Computed values

Cu3AgCd2Si2S8 [C2] / OFR2 / effective mass of electrons 0.19 m0
cubic Rb₂PdH₆ [Fm-3m], +1% biaxial strain in (001), no Poisson relaxation / vdW-DF-C09 (remark: doubtful) / effective mass of electrons 0.88 m0
cubic MgZrRhIn [F-43m] / rev-vdW-DF2+SOC / effective mass of electrons 0.72 m0
trigonal SrGaSiH [P3m1], +2.4% (10-10) biaxial strain / MS2 / effective mass of electrons 0.27 m0
stillwellite-type calcium borophosphate / TASK (remark: doubtful) / effective mass of electrons 0.84 m0
wolframite-type indium vanadate, +2% (100) biaxial strain / r2SCAN meta-GGA (remark: doubtful) / effective mass of electrons 2.61 m0
orthorhombic C₅H₁₀CdN₄O₄S₂ [P2₁2₁2₁], pressurized to 6 GPa / vdW-DF-cx / effective mass of electrons 3.20 m0
GeO [Cmce] / r2SCAN+rVV10 / effective mass of electrons 0.38 m0
tetragonal B₂PAs [I-42d], +1.6% [001] uniaxial strain / r2SCAN meta-GGA / effective mass of electrons 0.29 m0
tetragonal NaIn₃As₂Se₂ [P-4m2] / r2SCAN meta-GGA / effective mass of electrons 0.09 m0
triclinic C₆H₁₄N₄O₄Te₂ [P-1] / rVV10 (remark: doubtful) / effective mass of electrons 3.08 m0
MgMoN2 [P63/mmc], -1.5% biaxial strain in the (0001) plane / r2SCAN meta-GGA (remark: doubtful) / effective mass of electrons 0.68 m0
2H-tungsten diselenide, shear strain of +3.38% between the [11-20] and [1-100] directions / TASK (remark: doubtful) / effective mass of electrons 0.55 m0
Bi2Sb4O8BrCl [I4/mmm], on the lattice of In2Sb4O8BrCl / r2SCAN meta-GGA / effective mass of electrons 0.30 m0
rhombohedral As₂S₂Se [R-3m], -0.75% (0001) biaxial strain / HSE06+D3 / effective mass of electrons 0.19 m0
rhombohedral Ga₂B₂N₃P [R3m] / r2SCAN meta-GGA / effective mass of electrons 0.27 m0
rhombohedral gallium(II) sulfide [R-3m] / r2SCAN+D3(BJ) / effective mass of electrons 0.51 m0
tetragonal Sn₂ZrPbO₆ [P4mm] / DFT-LDA / effective mass of electrons 0.40 m0
trigonal ordered In₀.₂₅Al₀.₇₅Sb₀.₂₅As₀.₇₅ [P3m1], -1% (0001) biaxial strain / r2SCAN meta-GGA / effective mass of electrons 0.11 m0
GeS2 [P42/nmc], at 1 GPa / PBEsol+D3(BJ) (remark: doubtful: it relaxed to a cell whose proportions differ from the given one's by over 8%) / effective mass of electrons 0.21 m0
trigonal LaScAl₂O₆ [P-3m1] / GGA-PBEsol / effective mass of electrons 0.41 m0
monoclinic B₇N₂P₂As₃ [Cm] / GGA-PBEsol / effective mass of electrons 0.50 m0
Al2GeSe [I-42d] / GGA-PBEsol / effective mass of electrons 0.32 m0
triclinic C₆H₆AlIO₂ [P-1] / rev-vdW-DF2 (remark: doubtful) / effective mass of electrons 4.85 m0
monoclinic ordered InBr₀.₈I₀.₂ [C2/m], shear strain of +3.6% between the [001] and [010] directions / r2SCAN meta-GGA / effective mass of electrons 0.29 m0
triclinic C₁₄H₁₂Cl₆Si₂ [P-1], +1.5% (001) biaxial strain / HSE06+D3 (remark: doubtful: two programs disagree under rVV10) / effective mass of electrons 2.29 m0
trigonal KWOsO₆ [P312] / r2SCAN meta-GGA (remark: doubtful) / effective mass of electrons 1.42 m0
C14H14Cl2N2O4Pt [C2/c] / rVV10 / effective mass of electrons 3.72 m0
tetragonal NaCu₂VS₄ [P-42m], +1.2% [110] uniaxial strain / r2SCAN meta-GGA / effective mass of electrons 2.90 m0
MgPb2Zn3Te6 [Pmm2] / SCAN+rVV10 / effective mass of electrons 0.30 m0
monoclinic Cs₂RbTl₃I₆ [C2/m] / vdW-DF-C09 / effective mass of electrons 0.42 m0
rhombohedral Cd₆S₅Te [R3], +1% [1-100] uniaxial strain / GLLB-SC / effective mass of electrons 0.15 m0